First-principles data

Crystal	Space group	System	Theory	Remark	Result
rhombohedral Sr6ScAl(BO3)6	R-3, rhombohedral	-	DFT (r2SCAN)	-	electron Fröhlich parameter αe 17.0; Fröhlich α (holes) 13.8; average ħω_LO 60 meV
monoclinic BaTi3(BO3)4	C2, monoclinic	-	r2SCAN+U and HSE06	-	static relative permittivity 14
orthorhombic La4N2S3	Pnnm, orthorhombic	at 300 K	DFT (r2SCAN)	-	lattice thermal conductivity κL in the a direction 2.1 W/m-K; κL along b 2.3 W/m-K; c-axis lattice thermal conductivity 6.1 W/m-K
fergusonite gadolinium orthoniobate	-	at 600 K	DFT (r2SCAN)	-	lattice thermal conductivity 2.5 W/m-K; isotope-pure lattice thermal conductivity (LTC) 2.5 W/m-K; κL at 100 nm grain size 2.2 W/m-K; lattice thermal diffusivity αL 0.84 mm²/s; isochoric volumetric heat capacity 3.02 MJ/(m³ K); specific-heat-weighted anharmonic phonon linewidth in percent of frequency 5.2
α-divanadium pentoxide	Pmmn, orthorhombic	at 600 K	r2SCAN+rVV10	-	cubic anharmonicity of the forces at classical thermal amplitudes as a percentage of the harmonic term 22; 4ph percentage of the scattering rate of heat-carrying modes 22; tunnelling contribution as a percentage of thermal conductivity 17
Ag2MnSnS4	I-4	-	r2SCAN and HSE06	-	single-crystal elastic constant C11 69.3 GPa; single-crystal elastic constant C12 52.8 GPa; single-crystal elastic constant C13 51.9 GPa; single-crystal elastic constant C33 67.5 GPa; single-crystal elastic constant C44 18.6 GPa; single-crystal elastic constant C66 22.4 GPa
hexagonal Gd3(SeO3)4F	P63mc, hexagonal	-	DFT (r2SCAN)	-	E_form -2.2 eV per atom
SrHfGe2O7	C2	-	DFT (r2SCAN)	-	specific heat cv at 298 K 0.391 kJ/(kg K)
orthorhombic CaGaO(BO3)	Ccc2, orthorhombic	at 300 K	DFT (r2SCAN)	-	median mean free path of heat carriers 39 nm; median phonon group velocity (heat-carrying modes) 2.9 km s⁻¹; τ_median of heat-conducting phonons 11 ps
Ba3TaAs3O	Pnma	-	r2SCAN+rVV10	-	average on-site force constant of Ba 72 N/m; average on-site force constant of Ta 414 N/m; average on-site force constant of As 111 N/m; average on-site force constant of O 194 N/m
hexagonal Mg2SbN	P63/mmc, hexagonal	-	DFT (r2SCAN)	-	mean phonon frequency ⟨ω⟩ for Mg atoms 292 cm-1; mean phonon frequency ⟨ω⟩ for Sb atoms 70 cm-1; mean phonon frequency ⟨ω⟩ for N atoms 482 cm-1
LaNiIn	P-62m	-	DFT (r2SCAN)	-	vibrational free energy at 50 K 18 meV per atom; vibrational free energy at 100 K 11 meV per atom; vibrational free energy at 200 K -18 meV per atom; vibrational free energy at 298 K -58 meV per atom; vibrational free energy at 600 K -227 meV per atom; vibrational free energy at 1000 K -510 meV per atom
monoclinic Cu2MgSiSe2S2	C2, monoclinic	holes in the valence band	HSE06 with spin–orbit coupling	-	maximum power factor divided by relaxation time at 300 K 20 ×10¹⁰ W/(m K² s); maximum power factor divided by relaxation time at 600 K 55 ×10¹⁰ W/(m K² s); maximum power factor divided by relaxation time at 900 K 80 ×10¹⁰ W/(m K² s)
monoclinic Ba6PdS5	C2/m, monoclinic	at 300 K	r2SCAN+rVV10	-	a-axis lattice thermal conductivity of a single 100 nm grain 2.3 W/m-K; lattice thermal conductivity along the b axis within a single 100 nm grain 2.1 W/m-K; single-grain lattice thermal conductivity κl (c axis, 100 nm grain) 2.4 W/m-K
InPSe2S2	P1	at 600 K	r2SCAN+rVV10	-	frequency at 50% cumulative lattice thermal conductivity for 100 nm grains 36 cm-1; frequency at 90% cumulative lattice thermal conductivity for 100 nm grains 56 cm-1
rhombohedral ScInS2	R3m, rhombohedral	-	DFT (r2SCAN)	without LO-TO splitting	highest optical phonon frequency at Γ 314 cm-1